DFT results

diamond (carbon), B substitutional next to an O substitutional, charge 0, spin 1/2, about Cs symmetry, nucleus: C with 4 C at 1.48 to 1.55 Å, 1.48 Å from the atom with the most spin / DD-PBE0 on HSE06 geometries / carbon-13 contact hyperfine coupling: -26.0 MHz / ¹³C anisotropic hyperfine parameter b (A∥ = a + 2b): 1.14 MHz / site spin magnetisation (Voronoi-cell integration): -0.002 electrons
amorphous HfO2 on an amorphous In3GaZn2O8 substrate, O atom (bonded to 2 Al at 1.78 to 1.82 Å and 1 Zn at 1.88 Å; bonded to the added Al; 1.2 Å into the amorphous HfO2 from the interface) at an O vacancy with 2 Al in place of 2 Hf beside it (charge 0; 1.1 Å into the amorphous HfO2 from the interface) in a stack / HSE06 ΔSCF (remark: atoms' shifts narrowly missed their lab check; one small model of the interface; includes a wider rearrangement of the stack; atoms move off their sites) / ΔE_B(O 1s) referenced to the average line position inside the a-HfO2 layer without the defect: -0.12 eV
the reaction RhF6* → RhF5* + F* on Rh(111) precovered with 9.9 H per nm², 1.01 nm² cell / harmonic transition-state theory on rev-vdW-DF2 (remark: this method missed its lab check on clean surfaces' barriers; any barrier to entering the layer is left out; may be too fast, as any rise to the separated fragments isn't counted) / log10(reaction probability per collision from the gas) at 300 °C, site blocking by the layer ignored: 0.0
ZnInGaO4 (space group R3m), Ir on In's site, ordered model, neutral, 1e20 defects/cm³ / HSE06 (partly with r2SCAN force constants) + T-matrix and Boltzmann transport (remark: the same calculation in r2SCAN missed its lab check; the real, disordered material conducts heat much less well) / lattice thermal conductivity perpendicular to the c axis at 300 K: 26.5 W m-1 K-1 / lattice contribution to the thermal conductivity in the c direction at 300 K: 17.1 W m-1 K-1